{"compound": "NiAs-type PtPb", "method": "LAK", "DOS within ~0.2 eV of E_F [states/eV per atom]": 0.459, "Fermi-surface average of v_F [10⁵ m/s]": 8.602}
{"compound": "GaNbS4", "space_group": "R-3m", "method": "optB88-vdW", "DOS within ~0.2 eV of E_F [states/eV per atom]": 0.350}
{"compound": "CrN", "space_group": "No. 194", "system": "on the lattice of MoN", "method": "PBE", "DOS within ~0.2 eV of E_F [states/eV per atom]": 0.915, "Fermi-surface average of v_F [10⁵ m/s]": 2.778, "spin polarization near E_F [%]": 22.96, "largest atomic spin magnetic moment [μB]": 0.682, "measured": "unstrained CrN (phase not stated): ordered moment = 2.4 μB (for Cr, 77 K)"}
{"compound": "Si₄CSn₃", "space_group": "No. 6", "method": "LDA", "DOS within ~0.2 eV of E_F [states/eV per atom]": 0.183}
{"compound": "PtNiSi₂", "space_group": "No. 31", "method": "vdW-DF-cx", "DOS within ~0.2 eV of E_F [states/eV per atom]": 0.282}
{"compound": "Fe₅Co₂", "space_group": "No. 69", "system": "+2.4% biaxial strain in the (001) plane", "method": "PBEsol", "remark": "doubtful", "DOS within ~0.2 eV of E_F [states/eV per atom]": 0.785, "E_strained − E_unstrained [meV per atom]": 12.53}
{"compound": "YZn₅", "space_group": "No. 191", "method": "PBEsol", "DOS within ~0.2 eV of E_F [states/eV per atom]": 0.317, "directionally averaged bare plasma frequency [eV]": 5.076, "Drude ħω_p (ab-plane component) [eV]": 4.766, "intraband plasma frequency ω_p (E ∥ c) [eV]": 5.644, "ρ × λ (directional average) [10⁻¹⁶ Ω m²]": 14.22, "resistivity–mean free path product in the basal plane [10⁻¹⁶ Ω m²]": 15.21}
{"compound": "ordered HfS₁.₅Se₀.₅", "space_group": "No. 8", "system": "on the lattice of Mo2S3Se", "method": "rev-vdW-DF2", "DOS within ~0.2 eV of E_F [states/eV per atom]": 0.352}